A (100) film of PdGa3 (about 8 Å thick) was studied in SCAN+rVV10, where its work function equals 4.2 eV.
The (110) surface of MnAgZn in P4/nmm (7.9 Å film) was studied in optPBE-vdW, where its work function equals 4.8 eV.
The (001) surface plane of RhIn4 in P4/mmm (t_film = 17.9 Å) was studied in TASK (remark: doubtful), where its work function equals 3.7 eV.
Within HSE06, the (110) surface plane of Hf3Zr2N4 in C2/m (t_film = 6.0 Å) is found to have a work function of 3.4 eV.
Within PBEsol, a (100) film of BaRh2GeP (thickness of about 8 Å, with substitution of the outermost Rh by Co) is found to have a work function of 3.8 eV.
The (100) surface of La2Cu2O5 in Pbam (5.4 Å film) was studied in r2SCAN, where its work function equals 3.6 eV.
The (10-10) surface of Ca2YGa6 in P6/mmm (12.7 Å film) was studied in WC, where its work function equals 4.1 eV.
The (11-20) surface plane of Ba2PtCu in R3m (t_film = 8.9 Å) was studied in r2SCAN, where its work function equals 2.5 eV.
Within PBEsol, a (10-10) film of CaAg2In (about 8 Å thick (on the ordered crystal's own axes), with Cu for the outermost Ag) is found to have a work function of 3.2 eV.
The (001) surface of NbPtAu in Cmcm (11.6 Å film) was studied in PBEsol, where its work function equals 4.9 eV.
Within vdW-DF-C09, a (11-20) film of KZrTe2 (thickness: approx. 8 Å, indexing: ordered cell, substitution: Cs for outermost K) is found to have a work function of 2.8 eV.
Within r2SCAN, a (110) film of Sc3Pd2Zn (about 9 Å thick, with Cu for the outermost Pd) is found to have a work function of 3.6 eV.
The (100) surface plane of SrRhGe3 in I4mm (t_film = 8.8 Å) was studied in LDA, where its work function equals 4.0 eV.
Within r2SCAN+D3(BJ)-ATM, the (110) surface plane of VMo in Fd-3m (t_film = 17.2 Å) is found to have a work function of 4.7 eV.
The (11-20) surface plane of HfZr2 in P6/mmm (t_film = 9.9 Å) was studied in PBEsol, where its work function equals 4.3 eV.
The (110) surface plane of ZrPtZn2 in F-43m (t_film = 6.7 Å) was studied in r2SCAN+SOC, where its work function equals 4.1 eV.
The (100) surface plane of FeNi6 in I4/mmm (t_film = 6.1 Å) was studied in r2SCAN, where its work function equals 4.3 eV.
Within PBEsol, the (010) surface plane of ScCoTiSi2 in C2/m (t_film = 5.8 Å) is found to have a work function of 4.2 eV.
The (0001) surface of Ag8Cu in R-3 (13.8 Å film) was studied in PBEsol, where its work function equals 4.5 eV.
The (110) surface plane of MgRh2Al in P4/mmm (t_film = 8.5 Å) was studied in r2SCAN+SOC, where its work function equals 4.5 eV.
The (11-20) surface plane of Ti2Co2NiSi4 in P-3m1 (t_film = 5.7 Å) was studied in PBEsol, where its work function equals 4.4 eV.
Within r2SCAN, the (001) surface plane of Ni4S in P-421c (t_film = 7.5 Å) is found to have a work function of 4.5 eV.
Within PBEsol, the (010) surface plane of CaYRhGa in Amm2 (t_film = 8.1 Å) is found to have a work function of 3.1 eV.
Within HSE06, a (110) film of La3Zn2Al (thickness of about 13 Å, with substitution of the outermost Al by In) is found to have a work function of 3.1 eV.